Task: estimate the HSE06 result for RbAlTe2 (space group I-42d).
Answer: theoretical least direct gap 2.92 eV